Simulation summary

## monoclinic SrCF (C2/m, #12), (001) in-plane biaxial strain of -4.5%
WC results
calculated energy gap: 3.4 eV

## orthorhombic Co₄PdFe (Pmm2, #25)
HSE06 results
calculated energy gap: 0.0 eV